Simulation summary

Cu2ZnSnTe3Se (Cm), electrons / r²SCAN + SOC (remark: The undoped crystal's own electrons and holes change the coefficient by 10 μV/K or more up to 10¹⁹ per cm³ at 300 K, up to 10²⁰ at 600 K and up to 10²⁰ at 900 K, and the second set's often at heavier doping and lower temperature too. Those values, of which some even have their sign reversed, hang on the overlap, and on giving electrons and holes the same relaxation time. r2SCAN can close a real gap. HSE06 gives these bands a gap of 0.27 eV) / Seebeck coefficient at 900 K (doping 1e+18 per cm³): -12 μV/K / Seebeck coefficient at 900 K (doping 1e+19 per cm³): -19 μV/K / Seebeck coefficient at 900 K (doping 1e+20 per cm³): -75 μV/K / Seebeck coefficient at 900 K (doping 1e+21 per cm³): -68 μV/K
MgHfN₂ (R3̄m), p-type transport / r²SCAN + SOC / Seebeck coefficient at 900 K (doping 1e+18 per cm³): 754 μV/K / Seebeck coefficient at 900 K (doping 1e+19 per cm³): 557 μV/K / Seebeck coefficient at 900 K (doping 1e+20 per cm³): 361 μV/K / Seebeck coefficient at 900 K (doping 1e+21 per cm³): 179 μV/K
Bi₃O₂S₃ (I4/mmm), p-type transport / HSE06 + SOC / Seebeck coefficient at 900 K (doping 1e+18 per cm³): -160 μV/K / Seebeck coefficient at 900 K (doping 1e+19 per cm³): -103 μV/K / Seebeck coefficient at 900 K (doping 1e+20 per cm³): 254 μV/K / Seebeck coefficient at 900 K (doping 1e+21 per cm³): 138 μV/K
GaAl₂As₃ (Cc), conduction-band electrons / HSE06 + SOC / Seebeck coefficient at 900 K (doping 1e+18 per cm³): -635 μV/K / Seebeck coefficient at 900 K (doping 1e+19 per cm³): -438 μV/K / Seebeck coefficient at 900 K (doping 1e+20 per cm³): -249 μV/K / Seebeck coefficient at 900 K (doping 1e+21 per cm³): -114 μV/K